Computed values

| compound | symmetry | case | theory | remark | result | expt. |
|---|---|---|---|---|---|---|
| AlNiCo$_{2}$(11$\bar{2}$0) slab | R3m | 5.1 Å thick | DFT-PBEsol | - | net magnetization 0.79 μ_B/atom | - |
| Ca3Gd4O9 | R3 | Y substituting for Ca (site 2 of 3), 1 in 6 | DFT-PBEsol | - | net spin magnetisation per cell 55.03 μB; largest local magnetic moment (spin contribution) 6.819 μB | - |
| ordered Ga$_{0.2}$Al$_{0.8}$N(0 0 1) slab | Immm | 21.7 Å thick | DFT-PBEsol | - | CBM depth below vacuum 3.41 eV | - |
| InSbS | C2/m | substitutional tellurium on the sulfur site, 1 of 12 replaced | HSE06+D3(BJ) | doubtful: it includes the strain energy of another functional's geometry | substitution energy E$_{sub}$ 0.76 eV | - |
| Sc$_{2}$Te$_{3}$(0 1 0) slab | C2/c | 12.2 Å thick | DFT-r2SCAN | - | CBM depth below vacuum 4.26 eV | - |
| rock-salt InSe | Fm$\bar{3}$m | - | r²SCAN-L | - | average DOS within approximately ±0.4 eV of the Fermi level 0.443 states/eV per atom | - |
| Bi$_{2}$SnInNi$_{2}$ | P4$_{2}$/mcm | - | PET-OMat-S (machine-learned potential) | - | θ$_{D}$^el 162.2 K | - |
| TiSb$_{4}$ | Cmmm | - | DFT-HSE06 | - | ΔE$_{f}$ -0.07 eV atom⁻¹ | - |
| LaLuCu2O6 | R32 | - | DFT-PBEsol | - | volume 10.9 Å³/atom | - |
| CuScO$_{2}$ | - | (11-20) film, thickness ~10 Å, In replacing the outermost Sc atoms | DFT (LDA) | - | CBM depth below vacuum 3.92 eV | - |
| ZnCuAl4O8 | F-43m | - | DFT-PBEsol | - | net magnetization 0.07 μ_B/atom | - |
| Al$_{6}$Ni$_{2}$Co$_{3}$Rh | C2/m | - | CHGNet 0.3.0 (machine-learned potential) | - | volume 12.1 Å³/atom | - |
| AgCu6 | Immm | (010) surface, 3.5 Å film | DFT-HSE06 | - | calculated electronic band gap 0.00 eV | - |
| Ga8P3As3Sb2 | Amm2 | neutral As vacancy (site 1 of 2), 32-atom cell, from the pure elements | r²SCAN+SOC | doubtful: it includes the strain energy of another functional's geometry | defect formation energy 3.07 eV | - |
| 4H-SiC | - | neutral interstitial silver, 72-atom supercell | DFT-r2SCAN | - | calculated largest eigenvalue gap in the neighborhood of the Fermi level 2.419 eV; calculated gap between the highest occupied and lowest unoccupied levels 0.000 eV | undoped SiC (4H, P63mc): band gap 3.26 eV (below 5 K) |
| Ca2Pd6As3 | P31m | Sc substituting for Ca, 1 in 6 | MACE-MPA-0 (machine-learned potential) | - | substitution energy E$_{sub}$ 0.34 eV | - |
| Hg$_{2}$CdAg$_{3}$P$_{3}$S$_{12}$ | C2 | - | DFT-PBEsol | - | volume 23.5 Å³/atom | - |
| CaKBr$_{3}$ | R$\bar{3}$ | - | HSE12 | - | calculated electronic band gap 6.25 eV | - |
| InSiTe$_{3}$ | P$\bar{3}$1m | sheet, layer number N = 1 | PBEsol+D3 | - | CBM depth below vacuum 4.43 eV | - |
| Sn$_{4}$Nb$_{2}$S$_{6}$Se$_{5}$Cl | Cm | near configuration | DFT (LDA) | doubtful: it includes the strain energy of another functional's geometry | defect–defect interaction energy (negative if attractive) -0.344 eV | - |
| W$_{3}$Nb$_{3}$Ta$_{4}$ | Amm2 | - | DFT-PBEsol | - | v$_{t}$ (polycrystal) 2.136 km s⁻¹; θ$_{D}$^el 278.9 K | - |
| Mn$_{2}$CrSi | P4/mmm | - | DFT-r2SCAN | without LO-TO splitting | top zone-centre optical mode 413 cm-1 | - |
| Rh2NiAl4 | R-3m | neutral Ni interstitial, 28-atom cell, from the pure elements | DFT-HSE06 | doubtful: it includes the strain energy of another functional's geometry | defect formation energy -1.23 eV | - |
| ScHf5C6 | C2/m | Nb substituting for Hf (site 1 of 3), 1 in 20 | DFT-r2SCAN | - | a 5.679 Å; b-axis lattice constant 9.826 Å; cell parameter along the c axis 5.679 Å; mean dopant–neighbour distance over the 6 closest atoms 2.272 Å; relative change in volume per atom -0.522 % | - |